Computed values

Crystal; Symmetry; System; Method; Remark; Result
tetragonal PtCo2Si3; P4/mmm; -; DFT (LDA); -; "density of states within about 0.2 eV of the Fermi level 0.868 states/eV per atom; spin polarisation near the Fermi level -11.92 %; largest spin moment on one atom 0.095 μB"
orthorhombic ZrNbAu2; Amm2; -; DFT (r2SCAN); -; "density of states within about 0.2 eV of the Fermi level 1.057 states/eV per atom; mean Fermi velocity 2.891 10⁵ m/s"
tetragonal Y2AuCuSb4; P-4m2; +2% biaxial strain in the (001) plane; DFT-PBEsol; -; "density of states within about 0.2 eV of the Fermi level 0.319 states/eV per atom; energy relative to the unstrained cell 5.620 meV/atom; mean in-plane stress, positive in tension 2.061 GPa"
AgAsO2; P4mm; -; PBE+D3(BJ); doubtful; density of states within about 0.2 eV of the Fermi level 0.110 states/eV per atom